DFT results

H3PO4-mediated aqueous Si-O bond scission in Si(OH)3-OSi(CH3)3, modelling a silylated oxide or a low-k film, 3 additional explicit water molecules, 1 M etchant, associative mechanism by ωB97M-V/SMD//B3LYP-D4 (remark: this method missed its lab check; the change with temperature is unreliable) → Gibbs energy barrier at 80 °C (largest rise from the reactants or any minimum reached first) 91.3 kJ/mol, log10 of the Eyring rate per bond in s⁻¹ (80 °C, 1 mol/L of etchant) -0.6, Gibbs energy barrier at 160 °C (largest rise from the reactants or any minimum reached first) 110.2 kJ/mol, log10 of the Eyring rate per bond in s⁻¹ (160 °C, 1 mol/L of etchant) -0.3
gas-phase reaction Ti(OH)3I + H2O → Ti(OH)4 + HI by transition-state theory with Eckart tunneling on ωB97M-V//ωB97X-D3(BJ) (remark: this method missed its lab check on rates) → log10 of the rate constant in cm³ molecule⁻¹ s⁻¹ (100 °C, high-pressure limit) -15.8, log10 of the rate constant in cm³ molecule⁻¹ s⁻¹ (200 °C, high-pressure limit) -15.4, log10 of the rate constant in cm³ molecule⁻¹ s⁻¹ (300 °C, high-pressure limit) -15.0, log10 of the rate constant in cm³ molecule⁻¹ s⁻¹ (400 °C, high-pressure limit) -14.8
(0001) surface of InN, hydrogen-terminated away from the reaction site, reaction SiH2(g) + NH2* → NH(SiH3)* (insertion in a surface bond) at a surface In atom, three-quarters of the surface atoms H-terminated, an adjacent In among them, A = 1.30 nm² per cell by r2SCAN+rVV10 (remark: not checked against measurements; a structure isn't fully relaxed; the surface rearranged as it relaxed) → adsorption energy before reaction (negative if bound) -3.83 eV, reaction energy (from the separated reactants to the product) -3.07 eV
zinc blende Si0.5Ge0.5, pair made of Ga replacing Si and a missing Ge atom, ordered alloy, total magnetic moment 0 μB for q = +1 and 1 μB for q = 0 by DD-r2SCAN (remark: the same atoms are lower as another defect) → transition level above valence band (+1/0) 0.06 eV, transition level below conduction band (+1/0) 1.03 eV
alpha-quartz SiO2, pair made of P replacing Si and P replacing Si, net magnetization 1 μB (q = +1), 0 μB (q = 0) by DD-r2SCAN (remark: one charge is never the lowest (negative U); such values missed their lab check) → vertical emission energy if radiative (electron capture at charge +1) 2.39 eV, vertical photoionization energy (electron release from charge 0) 7.34 eV, vertical emission energy if radiative (hole capture at charge 0) 3.24 eV, vertical photoionization energy (hole release from charge +1) 8.19 eV
reaction Mo(CH2CHCH2)(Cp)* → Mo(Cp)* + CH2CHCH2* on Mo(110) by harmonic transition-state theory on r2SCAN+rVV10//rev-vdW-DF2 (remark: the same calculation in rev-vdW-DF2 missed its lab check on barriers; an adsorbate's ring lies on the surface, and has nearly left its metal) → log10 of the backward rate constant in s⁻¹ (300 °C, per site at unit coverages) 5.2
amorphous InGaZn4O7 capped with amorphous HfO2, O atom (bonded to 1 H at 0.98 Å, 2 Zn at 1.96 to 2.05 Å and 1 Hf at 2.31 Å; bonded to the added H; 0.8 Å into the amorphous InGaZn4O7 from the interface) at an O vacancy with added 2 H (charge +4; 0.5 Å into the amorphous InGaZn4O7 from the interface) in a stack by HSE06 ΔSCF (remark: atoms' shifts narrowly missed their lab check; one small model of the interface; includes a wider rearrangement of the stack; an unsure alignment; atoms move off their sites; the passivant doesn't stay bonded at the defect; the defect has rebonded away from its first site) → core-level O 1s binding-energy shift (relative to the same atom without the defect) 2.61 eV
amorphous indium gallium zinc oxide with an atomic ratio of In:Ga:Zn = 2:1:1, In atom (neighbours O at 2.08, 2.10, 2.12 and 2.38 Å; nearest metal Ga at 3.13 Å; 1.92 Å from the defect) with the most spin in its sphere at an O vacancy with one H 2.3 Å away (charge 0; as H on metal; the missing O was bonded to 4 In; the metals nearest to the vacant site are In at 1.9 Å, In at 2.3 Å, In at 2.6 Å, In at 2.8 Å and In at 3.5 Å) by LAK on r2SCAN geometries (remark: not checked against measurements; a learned potential made the glass; the isotropic part lacks core polarization; this form is never the stable one in HSE06) → isotropic ¹¹⁵In hyperfine coupling 3285 MHz, principal ¹¹⁵In hyperfine value (smallest in size) 3190 MHz, principal ¹¹⁵In hyperfine value (middle in size) 3194 MHz, principal ¹¹⁵In hyperfine value (largest in size) 3470 MHz
diamond(100)-(2×1), with one H on each dimer atom, recoil ejection of H from the surface, outward normal impulse on an outermost hydrogen atom bound to 1 surface carbon atom, 1.01 nm² simulation cell at 0 K by r2SCAN molecular dynamics (remark: not checked against measurements) → outward kinetic energy left to the H once it has escaped (estimated after a recoil of 4.908 eV) 0.13 eV, outward kinetic energy left to the H once it has escaped (estimated after a recoil of 6.765 eV) 2.05 eV
the aqueous cleavage of the Y-O bond of Y(OH)2(H2O)-OY(OH)2(H2O) (a cluster model of Y2O3) by acid hydrolysis with H3O⁺, 3 further explicit waters, etchant at 1 mol/L, hydrolysis by r2SCAN-D4/SMD//B3LYP-D4 (remark: this method missed its lab check; the change with temperature is unreliable; the metal has fewer neighbors than in many solids, so may react far more easily than its film; the metal may hold too few waters; ωB97M-V's barriers on metals are below measured ones; forms with a further bridge, which can be much lower, were left out) → log10 of the Eyring rate per bond in s⁻¹ (80 °C, 1 mol/L of etchant) 7.5, log10 of the Eyring rate per bond in s⁻¹ (160 °C, 1 mol/L of etchant) 8.2
Cl-terminated m-HfO2(-111) (9.2 Cl nm⁻²), reaction Hf* + 4 Cl* + PF3(g) → Hf vacancy + HfCl4(PF3)(g) at a top Hf atom (originally bonded to 4 O and 3 Cl), in-plane supercell area: 1.31 nm2 by ωB97M-V//r2SCAN+rVV10 (remark: not checked against measurements; includes the strain of a crowded layer; may include a rearrangement of the surface) → overall reaction energy per atom removed 1.56 eV
Al(CH3)2Cl adsorbed on θ-CuAl2(101) (Al/Cu-terminated) by detailed balance with unit sticking on RPBE//rev-vdW-DF2 (remark: the same calculation in rev-vdW-DF2 missed its lab check on binding energies) → log10 of the desorption rate constant in s⁻¹ (200 °C) 12.6, log10 of the desorption rate constant in s⁻¹ (300 °C) 13.3, log10 of the desorption rate constant in s⁻¹ (400 °C) 13.7
amorphous In-Zn oxide (In:Zn = 5:1), O atom (bonded to 2 In and 2 Zn; 3.66 Å from the defect) at an O vacancy holding two H (charge 0; as two H on metals; the missing O was bonded to 3 In; nearest metals In at 2.0 Å, In at 2.1 Å, In at 2.2 Å, In at 3.3 Å and Zn at 3.3 Å) by DFT-r2SCAN (remark: such values missed their lab check; a learned potential made the glass) → quadrupole coupling C_Q of ¹⁷O 3.34 MHz, field-gradient asymmetry η 0.50
CF3C(O)CC(CF3)O(ads) on Ir(100) by rev-vdW-DF2 → shortest bond from adsorbate O to surface Ir 2.11 Å, shortest bond from adsorbate C to surface Ir 2.04 Å, O-C bond length within the adsorbate 1.37 Å, longest C-C bond length within the adsorbate 1.53 Å, C-F bond length within the adsorbate 1.35 Å
TaB2 (P6/mmm, hexagonal), Ti replacing Ta by DFT-r2SCAN → Bader charge of Ti 1.49 e, magnetic moment of Ti 0 μB, relaxation volume -1.7 Å³, shortest Ti-B distance 2.41 Å, shortest Ti-Ta distance 3.09 Å
Ga-Zn-O in the amorphous phase (Ga:Zn at. ratio 1:1), O atom (bonded to 1 Ga and 3 Zn at 1.87 to 2.11 Å), pristine, quenched model 7 by LAK on r2SCAN geometries (remark: such values missed their lab check; a learned potential made the glass) → quadrupole coupling C_Q of ¹⁷O 2.16 MHz
NbN(100), bare before modification, with each of 2.6 N per nm² replaced by 3 F, in-plane supercell area: 0.78 nm2 by r2SCAN+rVV10 (remark: from a provisional projection) → mean ICOHP of the intact back bonds to N before the modification (surface Nb bonded to 1 F of the added atoms) -3.78 eV, mean ICOHP of the intact back bonds to N after the modification (surface Nb bonded to 1 F of the added atoms) -3.54 eV
alpha-As2Te3 (C2/m, monoclinic), Ba replacing As, Wyckoff letter i, multiplicity 4, bonded to 3 Te, mean bond length 2.67 Å by r2SCAN+rVV10 → distance from the Ba atom to its nearest neighbour, Te (charge +1) 3.30 Å, displacement of the Ba atom from the lattice site (charge +1) 0.58 Å, distance from the Ba atom to its nearest neighbour, As (charge -1) 3.28 Å, displacement of the Ba atom from the lattice site (charge -1) 0.88 Å
In-Zn-O in the amorphous phase (In:Zn at. ratio 1:3), O atom (bonded to 2 In and 2 Zn; 3.40 Å from the defect) at an O vacancy holding two H (charge 0; as two H on metals; the missing O was bonded to 3 In and 1 Zn; nearest metals In at 1.7 Å, Zn at 2.3 Å, In at 2.4 Å, In at 2.7 Å and In at 3.6 Å) by DFT-r2SCAN (remark: such values missed their lab check; a learned potential made the glass) → quadrupole coupling C_Q of ¹⁷O 2.72 MHz, field-gradient asymmetry η 0.73
MgZn3Se4 (P-43m), Ag on Zn's site, an ordered alloy by DFT-HSE06 → distance from the Ag atom to its nearest neighbour, Se (charge +1) 2.55 Å, displacement of the Ag atom from the lattice site (charge +1) 0.06 Å, distance from the Ag atom to its nearest neighbour, Se (charge 0) 2.58 Å, displacement of the Ag atom from the lattice site (charge 0) 0.01 Å, distance from the Ag atom to its nearest neighbour, Se (charge -1) 2.60 Å, displacement of the Ag atom from the lattice site (charge -1) 0.00 Å
Ta (Im-3m, cubic), tungsten atoms randomly occupying tantalum lattice sites, 6.0 for every 100 atomic sites of the perfect crystal by r2SCAN on PBEsol geometries → rough share of the projected density of states at the Fermi level (on Ta) 96 %, rough share of the projected density of states at the Fermi level (on W) 4 %
In-Ga-O in the amorphous phase (In:Ga at. ratio 2:1), O atom (neighbours Ga at 1.83 Å (which has 4 O), Ga at 1.95 Å (5 O), In at 2.08 Å (6 O); 2.68 Å from the defect) at an O vacancy holding two H (charge 0; as two H on metals; the missing O was bonded to 1 In and 2 Ga; nearest metals Ga at 1.9 Å, Ga at 2.0 Å, In at 2.5 Å, In at 3.1 Å and In at 3.3 Å) by DFT-r2SCAN (remark: such values missed their lab check; a learned potential made the glass) → quadrupole coupling C_Q of ¹⁷O 5.56 MHz, field-gradient asymmetry η 0.15
the reaction Rh(EtCp)(CO)2* + O* → Rh(EtCp)(CO)* + CO2* on Rh(111) precovered with 7.6 O per nm², 1.57 nm² cell by harmonic transition-state theory on optB88-vdW//rev-vdW-DF2 (remark: the same calculation in rev-vdW-DF2 missed its lab check on clean surfaces' barriers; the layer rearranges into a higher form than its reference, and a lower one may exist; the layer has a lower arrangement that the search missed; the search may have missed a lower arrangement of the layer; may be too fast, as any rise to the separated fragments isn't counted) → log10 of the forward rate constant in s⁻¹ (200 °C, per site at unit coverages) 2.7, log10 of the forward rate constant in s⁻¹ (300 °C, per site at unit coverages) 4.4, log10 of the forward rate constant in s⁻¹ (400 °C, per site at unit coverages) 5.6
Ag dissolved interstitially in low-k organosilicate glass (SiCOH) with two CH3 groups for every three Si, EF = Eg/2 above the VBM by DFT-r2SCAN (remark: not checked against measurements; the glass is a bond-switching model) → most stable charge state 1 e
MgO, pair made of Ti replacing Mg and a missing O atom, charge +1, spin 1/2, about C2v symmetry, nucleus: O with 6 Mg at 2.09 to 2.11 Å, 4.67 Å from the atom with the most spin, mean of 2 alike by DD-PBE0 on HSE06 geometries → isotropic ¹⁷O hyperfine coupling a 2.36 MHz, axial ¹⁷O hyperfine coupling b (A∥ = a + 2b) 0.20 MHz, quadrupole coupling eQVzz/h of ¹⁷O -0.27 MHz, net spin on the atom (in its Voronoi cell) -0.002 electrons
a 6-atom Nb cluster on a free monolayer of MoS2, with one top S in 16 missing, unreacted with the surface by r2SCAN+rVV10 (remark: this method missed its lab check; rests on an intact structure that is metastable against reacting with the surface; the flat form isn't level) → energy of the heaped or upright form less the flat-lying form -1.44 eV
Ge, substitutional vanadium dopant, at the measured lattice, charge -1, spin 1, about Td symmetry, nucleus: Ge with 4 Ge at 2.45 Å, 8.0 Å from the atom with the most spin, mean of 12 alike by DFT-HSE06 (remark: the isotropic part lacks core polarization) → isotropic ⁷³Ge hyperfine coupling a 0.73 MHz, axial ⁷³Ge hyperfine coupling b (A∥ = a + 2b) 0.08 MHz
Cu2O (Pn-3m, cubic), pair made of Zn replacing Cu and H at an interstitial site, charge 0, atom: O with 3 Cu at 1.82 to 1.92 Å and 1 Zn at 1.95 Å, 1.9 Å from the defect by HSE06 ΔSCF on r2SCAN geometries (remark: such values missed their lab check) → core-level O 1s binding-energy shift (relative to the perfect crystal) -0.43 eV
ZnTe, pair made of P replacing Te and a missing Te atom, charge +1, Cs symmetry, atom: the defect's P, with 4 Zn as neighbours by DFT-r2SCAN → single-atom (Einstein) wavenumber (stiffest axis, with all other atoms held) 341 cm-1, single-atom (Einstein) wavenumber (middle axis, with all other atoms held) 319 cm-1, single-atom (Einstein) wavenumber (softest axis, with all other atoms held) 281 cm-1
Na-doped Zn0.67Mg0.33O in the planar-constrained layered hexagonal phase (8.33% cation substitution, compensating vacancies at 4.17% of O sites), σ = 0, single SQS configuration, Zn28Mg16Na4O46 by DFT-r2SCAN (remark: not checked against measurements) → lattice constant a 3.485 Å, lattice constant c 4.352 Å
Mo3Si (Pm-3n), He trapped at a vacancy of Mo, He next to 2 Mo and 4 Si by PBEsol on rescaled r2SCAN geometries (remark: not checked against measurements) → binding energy of interstitial He to the vacancy (positive if they attract, without zero-point energy) 4.08 eV, binding energy of interstitial He to the vacancy (positive if they attract, with zero-point energy from r2SCAN) 4.08 eV
a shorted capacitor of wurtzite Al0.67Sc0.33N (0001) between Ti-ended TiN(111) electrodes, 8 cation planes thick, ordered alloy with zigzag chains of the rarer cation, rock-salt TiN strained to fit the film, single domain, with Y in place of all the outermost cations at its top interface, polarized away from the top interface by PBEsol with a finer k-mesh on r2SCAN+rVV10 geometries (remark: the same calculation in HSE06 missed its lab check; the electrode is strained by up to 5.6%; carriers spilled into the film in r2SCAN+rVV10, so barriers and fields reflect a pinned band edge, not the interface) → electron barrier (interface that the polarization points away from) -0.70 eV, electron barrier (interface that the polarization points toward) 1.65 eV, hole barrier (interface that the polarization points away from) 3.74 eV, hole barrier (interface that the polarization points toward) 1.39 eV